Computed values

crystal  symmetry  functional  mass per unit volume [g/cm3]  avg. NN distance rNN [Å]  lattice parameter a [Å]  c lattice constant [Å]  average P-site bond length (first coordination sphere) [Å]
InBP2  R3m  DFT-r2SCAN  4.263  2.128  3.670  18.79  2.137